crystal & space group & case & method & remark & result \\
\hline
aqueous-phase reaction between HF and Si(OH)3(NHSiF3) forming SiF4 and Si(OH)3(NH2) & - & in pure water, 1 M undissociated molecules, continuum solvation only & DLPNO-CCSD(T)/CBS//B3LYP-D4 plus ωB97M-V/SMD solvation & checked against only a few measurements; the continuum hydrates HF too weakly & ΔG of reaction (25 °C) -46.7 kJ/mol \\
InGaZnO4 & P2/m & vacancy of In, Ga and Zn ordered in rows, charge -2, spin 1/2, on the In site with 6 O at a mean 2.19 Å, about Cs symmetry, nucleus: In with 6 O at 2.09 to 2.26 Å, 2.23 Å from the atom with the most spin, mean of 2 alike & DD-PBE0 on HSE06 geometries & the isotropic part lacks core polarization & ¹¹⁵In isotropic hyperfine constant -74.9 MHz; axial component of the ¹¹⁵In hyperfine tensor, (A∥ − a_iso)/2 -2.09 MHz \\
dissociative electron capture by gaseous MoO2Cl2 to give MoO2Cl⁻ and atomic chlorine & - & - & CCSD(T)//ωB97X-D3(BJ) & not checked against measurements; some of this molecule's thresholds have a large triples correction; a ground state's spin is unsure & reaction threshold energy from thermochemistry at 0 K 1.79 eV \\
the gas-phase dissociative ionization e⁻ + GeOI2 → GeI2 + O⁺ + 2 e⁻ & - & - & PBE0-D3(BJ)//ωB97X-D3(BJ) & not checked against measurements & reaction threshold energy from thermochemistry at 0 K 17.24 eV \\
gas-phase formation of Hf(SiH3)F3 and SiH3F from HfF4 and Si2H6 by silylation & - & - & transition-state theory with Eckart tunneling on ωB97M-V//ωB97X-D3(BJ) & not checked against measurements & log₁₀ reaction probability per collision (100 °C, high-pressure limit) -23.4; log₁₀ reaction probability per collision (200 °C, high-pressure limit) -19.4; log₁₀ reaction probability per collision (300 °C, high-pressure limit) -16.8; log₁₀ reaction probability per collision (400 °C, high-pressure limit) -14.9 \\
Cl/Si(001)-(2×1) & - & band of the antisymmetric Si-Cl stretch of Cl bonded to Si (2 modes per cell) at the reacting site after the step SiCl2(g) + Cl* → SiCl3* (at a surface Si atom), lateral cell size 2.4 nm² & rev-vdW-DF2 & not checked against measurements; the product may have lower forms & IR band intensity per simulation cell (electric field along the surface normal) 31 km/mol \\
Cl-atom loss on electron ionization of gaseous CHClBrI (products: CHBrI⁺ + Cl + 2 e⁻) & - & - & r2SCAN-D4//ωB97X-D3(BJ) & - & reaction threshold energy from thermochemistry at 0 K 10.94 eV \\
amorphous multicomponent oxide with In, Ga and Zn cations in a mole ratio of 3:2:1 & - & O atom (bonded to 1 In, 1 Ga and 1 Zn; 2.53 Å from the defect) at an O vacancy holding one H (charge -1; as H on metal; the missing O was bonded to 2 In and 1 Zn; nearest metals In at 2.0 Å, Zn at 2.3 Å, In at 2.5 Å, Ga at 2.8 Å and Ga at 3.4 Å) & HSE06 on r2SCAN geometries & such values missed their lab check; a learned potential made the glass; it may ionize in a larger cell; metals trap two of the electrons, and in HSE06 such forms are almost never as stable as charge +1 & ¹⁷O quadrupolar coupling constant C_Q 5.60 MHz \\
TaF5 + BH3 → TaHF4 + BH2F (gas-phase ligand exchange) & - & - & CCSD(T)//ωB97X-D3(BJ) & not checked against measurements & ΔH_r(T = 298 K) 24.5 kJ/mol \\
OH-terminated α-cristobalite SiO2(101) bearing 4.9 single Si–OH groups per square nanometer & - & C atom (in C7H19HfN2O; bonded to 3 H and N; 3.1 Å above the adsorbate-free surface's top heavy atom) of the adsorbed product of the step O-Hf(NEtMe)3* + MeOH → O-Hf(NEtMe)2(OMe)* + HNEtMe (earlier: Hf(NEtMe)4 binds at O-H and loses NEtMe as HNEtMe), at a coverage of 0.61/nm² & r2SCAN on r2SCAN+rVV10 geometries & the product may have lower forms & C Bader charge (ground state) 0.34 e; Bader charge of C with the core hole (hole charge included) -0.76 e; increase in the adsorbate's Bader electron population with the core hole (an overestimate of the charge transfer) 0.09 \\
gas-phase reaction Si(NHMe)(OMe)3 → SiH(OMe)3 + HN=CH2 & - & - & transition-state theory on ωB97M-V//PBE0-D3(BJ) & not checked against measurements & log10 k_uni (s⁻¹) in the high-pressure limit at 200 °C -24.8; log10 k_uni (s⁻¹) in the high-pressure limit at 300 °C -18.3; log10 k_uni (s⁻¹) in the high-pressure limit at 400 °C -13.7 \\
bare monoclinic-phase HfO2 (-111) substrate & - & O atom (bonded to C, and to Hf of the surface) of intact adsorbed HCOOH, at a coverage of 0.76/nm² & PBEsol ΔSCF on r2SCAN+rVV10 geometries & its lab check passed, but had no case like this; at best metastable, as a reacted form is lower & E_B(O 1s) (adsorbate-free surface E_vac = 0, calibrated to one experimental line) 536.47 eV; ΔBE(O 1s) vs. the substrate peak 0.81 eV \\